Within DFT (r2SCAN), the (111) facet of SnRa2 (#225) (19.6 Å thick film) is found to have a surface energy of 0.30 J/m2.

Within r2SCAN+SOC, the (110) facet of Zn3Cu2Ag (#123) (6.0 Å thick film) is found to have a surface energy of 1.28 J/m2.

The (11-20) facet of TlSmTe2 (#166) (4.5 Å thick film) was studied in MACE-MPA-0 (machine-learned potential), where its surface energy equals 0.31 J/m2.

The (0001) facet of U2N3 (#164) (17.0 Å thick film) was studied in DFT (PBEsol), where its surface energy equals 1.34 J/m2.

The (010) surface of V2Ti2O7 (C2/m) (12.8 Å film) was studied in PET-OMat-S (machine-learned potential), where its surface energy equals 1.01 J/m2.

Within mBEEF, the (110) facet of laurionite-type SrHOI (9.2 Å thick film) (remark: doubtful: it includes the strain energy of another functional's geometry) is found to have a surface energy of 0.32 J/m2.

Within DFT (PBEsol), the (110) surface of NbMo (Fd-3m) (9.0 Å film) is found to have a surface energy of 2.77 J/m2.

Within PET-OMat-S (machine-learned potential), the (10-11) facet of Ni2PdCo2 (#166) (8.8 Å thick film) is found to have a surface energy of 2.03 J/m2.

The (010) facet of NiCoGe2 (#31) (10.6 Å thick film) was studied in DFT (PBEsol), where its surface energy equals 2.44 J/m2.

Within MS2, the (001) surface of rock-salt NaCl (Fm-3m) (14.0 Å film) is found to have a surface energy of 0.20 J/m2. In experiments on it, the surface energy is 0.3 J/m² ((001) face, extrapolated to 0 K, cleavage or contact angle).

The (001) facet of HfCdF6 (#225) (8.4 Å thick film) was studied in rev-vdW-DF2 (remark: doubtful: it includes the strain energy of another functional's geometry), where its surface energy equals 0.31 J/m2.

The (010) facet of WTi5Ge2Si2 (#65) (6.5 Å thick film) was studied in r2SCAN+SOC (remark: doubtful: it includes the strain energy of another functional's geometry), where its surface energy equals 1.35 J/m2.

Within rev-vdW-DF2, the (001) facet of SrRbCl3 (#62) (7.6 Å thick film) (remark: doubtful: it includes the strain energy of another functional's geometry) is found to have a surface energy of 0.33 J/m2.

The (10-10) surface of NbAu2 (P6/mmm) (16.0 Å film) was studied in DFT (LDA) (remark: doubtful: it includes the strain energy of another functional's geometry), where its surface energy equals 2.40 J/m2.

The (100) surface of BaPd2Al (Pmmn) (8.6 Å film) was studied in PET-MAD-S 1.6 (machine-learned potential), where its surface energy equals 1.00 J/m2.

The (10-11) facet of PtSrO3 (#148) (9.2 Å thick film) was studied in hybrid DFT (HSE06), where its surface energy equals 1.28 J/m2.

Within DFT (PBEsol), the (10-10) facet of BiInCs2I6 (#148) (10.2 Å thick film) is found to have a surface energy of 0.14 J/m2.

The (001) surface of Ca4PtAu (C2/c) (10.9 Å film) was studied in hybrid DFT (HSE06) (remark: doubtful: it includes the strain energy of another functional's geometry), where its surface energy equals 0.68 J/m2.

Within DFT (r2SCAN), the (110) facet of CuSrGe (#109) (7.6 Å thick film) is found to have a surface energy of 0.87 J/m2.

Within DFT (PBEsol), the (110) surface of ZrPd2Ag (P4/mmm) (9.7 Å film) is found to have a surface energy of 1.41 J/m2.

The (010) facet of Ga2Ge2O7 (#12) (8.5 Å thick film) was studied in SevenNet-0 (machine-learned potential), where its surface energy equals 0.68 J/m2.

The (100) facet of SnPbS2 (#59) (6.2 Å thick film) was studied in WC (remark: doubtful: it includes the strain energy of another functional's geometry), where its surface energy equals 0.60 J/m2.

The (101) facet of NiRh4 (#139) (7.9 Å thick film) was studied in HSE12s (remark: doubtful: it includes the strain energy of another functional's geometry), where its surface energy equals 2.40 J/m2.

The (100) surface of Pb2HgF6 (Immm) (8.2 Å film) was studied in DFT (r2SCAN), where its surface energy equals 0.28 J/m2.

The (010) facet of CrWO4 (#65) (13.4 Å thick film) was studied in SevenNet-l3i5 (machine-learned potential) (remark: not the ground state), where its surface energy equals 0.69 J/m2.

Within LDA+U, the (11-20) facet of AlZnAsSe (#160) (8.0 Å thick film) (remark: doubtful: it includes the strain energy of another functional's geometry) is found to have a surface energy of 0.69 J/m2.

The (001) facet of GdP (#225) (11.3 Å thick film) was studied in PET-OMat-S (machine-learned potential), where its surface energy equals 0.66 J/m2.

Within HSEsol, the (100) surface of AgCuIn2Se4 (I-42m) (14.8 Å film) (remark: doubtful: it includes the strain energy of another functional's geometry) is found to have a surface energy of 0.86 J/m2.

Within MACE-MPA-0 (machine-learned potential), the (100) facet of NiIrSr2O6 (#87) (10.9 Å thick film) is found to have a surface energy of 1.10 J/m2.

The (11-20) facet of AuRbTe (#194) (9.4 Å thick film) was studied in PET-OMat-S (machine-learned potential), where its surface energy equals 0.12 J/m2.

Within vdW-DF2, the (110) surface of CaPtAs (Pmc21) (7.8 Å film) (remark: doubtful: it includes the strain energy of another functional's geometry) is found to have a surface energy of 1.06 J/m2.

The (001) facet of In6NiRh5 (#10) (13.7 Å thick film) was studied in hybrid DFT (HSE06) (remark: doubtful: it includes the strain energy of another functional's geometry), where its surface energy equals 1.18 J/m2.